First-principles data

CsAgMnCl4 in P21/m by r2SCAN+U+rVV10 → electron density of states mass 0.47 m_e, effective density of conduction states at 300 K 8e+18 per cm³, distance to the next conduction band of its spin 0.60 eV, hole mass 2.8 m_e, hole density of states mass 7.8 m_e, effective density of valence states at 300 K 5.4e+20 per cm³
γ-Ca₂SiO₄ by DFT-r2SCAN → electron density of states mass 0.59 m_e, effective density of conduction states at 300 K 1.1e+19 per cm³, distance to the next conduction band 0.88 eV, hole mass 4.4 m_e, hole density of states mass 7.3 m_e, effective density of valence states at 300 K 5e+20 per cm³
PrBS3 in Pna21 by DFT-r2SCAN → electron density of states mass 7.4 m_e, effective density of conduction states at 300 K 5.1e+20 per cm³, distance to the next conduction band 0.00 eV, hole mass 2.7 m_e, hole density of states mass 5.3 m_e, effective density of valence states at 300 K 3.1e+20 per cm³
PdZnLa₂O₆ in P2₁/c by DFT-r2SCAN → electron density of states mass 1.9 m_e, effective density of conduction states at 300 K 6.8e+19 per cm³, distance to the next conduction band 0.00 eV, hole mass 3.2 m_e, hole density of states mass 5.2 m_e, effective density of valence states at 300 K 3e+20 per cm³